First-principles data

formula	space group	system	theory	remark	log₁₀ of the permeability Φ (atoms m⁻¹ s⁻¹) at 100 °C	log₁₀ of the permeability Φ (atoms m⁻¹ s⁻¹) at 400 °C	log₁₀ of the permeability Φ (atoms m⁻¹ s⁻¹) at 800 °C
N1 Ti2	P42/mnm, no. 136	interstitial Cl diffusion, in its stable configuration Cl displaces N and occupies its site, along [001], where diffusion is fastest, Cl2 pressure of 1 bar, dilute limit assumed, compound formation neglected	r2SCAN + harmonic transition-state theory	not checked against measurements; the lowest interstitial has a host atom off its site, which may take a high barrier to reach; in the undisturbed crystal it would dissolve less, bind to vacancies more strongly and perhaps move faster; one saddle of the network is mostly a move of host atoms, with an assumed prefactor; reaching this path from the most stable site may cost more	-8.3	3.0	8.3